{"compound": "Mo/Si-terminated tetragonal MoSi₂(110) with one Si atom 2.3 Å below the surface replaced by F", "method": "r2SCAN+rVV10 on rescaled rev-vdW-DF2 geometries", "remark": "the same calculation in rev-vdW-DF2 missed its lab check on pure metals", "ΔE for host + HF(g) → host with F replacing one Si + ½ H₂(g) + Si(s) [eV]": 3.46, "energy change on moving the impurity to this site from an equivalent site 4.5 Å below the surface [eV]": 0.00}
{"compound": "amorphous SiO2 with 4.1 OH per nm²", "system": "reaction O-H* + WCl5 → O-WCl4* + HCl at a full inhibitor layer of (dimethylamino)trimethylsilane (bound by SiMe3(NMe2) + H* → SiC3H9* + C2H7N; 2.8 per nm²), less one molecule per cell,, 1.45 nm² cell", "method": "optB88-vdW//r2SCAN+rVV10", "remark": "not checked against measurements; one patch of a glass that a learned potential made; the slab has a lower form", "reaction energy from the separated reactants to the adsorbed products [eV]": -0.57, "overall reaction energy, separated reactants to separated products [eV]": 0.00}
{"compound": "gas-phase reaction TiF4 + SiH4 → TiHF3 + SiH3F", "method": "CCSD(T)//PBE0-D3(BJ)", "remark": "not checked against measurements", "enthalpy of activation at 298 K (one step, relative to separated reactants) [kJ mol⁻¹]": 104.9}
{"compound": "O-site Cl dopant in a-In₂O₃", "system": "O site, d(O–In) = 2.12, 2.15, 2.17, 2.47 Å in the pristine structure", "method": "DFT (r2SCAN)", "remark": "a learned potential made the glass; not checked against measurements; one site in one model", "reaction energy for filling the oxygen vacancy with ½Cl₂ (charge state 0 → +1, Fermi level at the CBM, negative if favorable) [eV]": -2.50, "reaction energy for filling the oxygen vacancy with ½Cl₂ (charge state +2 → +1, Fermi level at the CBM, negative if favorable) [eV]": -1.41}